potassium copper phosphate (KCuPO4) in P21 was studied in r²SCAN+U, where its formation energy from the elements equals -2.1 eV atom⁻¹.
LiMoP2O7 in P21 was studied in r²SCAN+U, where its electric field gradient Vzz at Li equals 0.142 ×10²¹ V/m², its lithium electric field gradient (EFG) asymmetry parameter equals 0.88, its modulus of the lithium nuclear quadrupole coupling e²Qq/h equals 0.137 MHz, its highest zero-field quadrupole resonance frequency of the Li nuclei equals 0.077 MHz, its electric field gradient Vzz at Mo equals 1.82 ×10²¹ V/m² and its molybdenum electric field gradient (EFG) asymmetry parameter equals 0.79.
Within r2SCAN, CuAl in Pmmn is found to have a Bader partial charge averaged over Cu sites of -1.15 e and a Bader partial charge averaged over Al sites of 1.15 e.
AgPdF4 in I4/mcm was studied in r2SCAN, where its number of 4d electrons per silver atom in filled states equals 9.8, its EF-referenced center of mass of the occupied Ag 4d partial DOS equals -1.01 eV, its number of 4d electrons per palladium atom in filled states equals 8.0, its EF-referenced center of mass of the occupied Pd 4d partial DOS equals -2.90 eV, its number of 2p electrons per fluorine atom in filled states equals 5.6 and its EF-referenced center of mass of the occupied F 2p partial DOS equals -4.28 eV.
Within r²SCAN+rVV10, SrSb3Se6 in P21/m is found to have a formation energy from the elements of -0.7 eV atom⁻¹.
Within HSE06, Rb4CuCo2O7 in P-1 is found to have a calculated E_gap of 2.8 eV.
Within r2SCAN, LiAlOS in Pmc21 is found to have a calculated direct gap Eg^dir of 5.12 eV.
LiBaPuTe3 in Cmcm was studied in r²SCAN+rVV10, where its average electron effective mass equals 21.00 m_0.
LaCuZn11 in C2/m was studied in r2SCAN, where its ε2^inter(3 eV) equals 12 and its ε2^inter(5 eV) equals 5.8.
Within r²SCAN + SOC, Tl3ZnBr5 in I4/mcm is found to have a valence-band spin splitting Δv of 0.00 meV, a valence-band spin-splitting coefficient α of 0.00 eV Å, an energy separation of the spin-split conduction bands of 0.00 meV and a spin-splitting coefficient αCB of 0.00 eV Å.
CaMn(SeO4)2 in R-3 was studied in HSE06, where its maximum absolute local magnetic moment on Mn (atomic-sphere integration) equals 4.32 μB.
Within r2SCAN, ZrTa5Nb6 in Immm is found to have a reflectivity for light of wavelength 450 nm of 48 %, a reflectivity for light of wavelength 550 nm of 43 %, a reflectivity for light of wavelength 633 nm of 56 % and a reflectivity for light of wavelength 650 nm of 60 %.
TiNbO4 in P21/c was studied in r²SCAN+U, where its average electron effective mass equals 0.90 m_0.
Within r2SCAN, BaCu5AgP2 in P4/mmm is found to have a number of 5p electrons per barium atom in filled states of 6.0, an EF-referenced center of mass of the occupied Ba 5p partial DOS of -13.87 eV, a number of 3d electrons per copper atom in filled states of 9.8, an EF-referenced center of mass of the occupied Cu 3d partial DOS of -3.10 eV, a number of 4d electrons per silver atom in filled states of 9.9 and an EF-referenced center of mass of the occupied Ag 4d partial DOS of -5.10 eV.
CrMnCo2 in I4/mmm was studied in r2SCAN, where its colour parameter L* equals 82, its a* value equals 0.00, its CIELAB yellow-blue coordinate b* equals -2 and its chroma C* equals 2.
strontium trisulfide (SrS3) in P-421m was studied in r2SCAN, where its mean Bader atomic volume of strontium equals 18.5 Å^3 and its mean Bader atomic volume of sulfur equals 23.9 Å^3.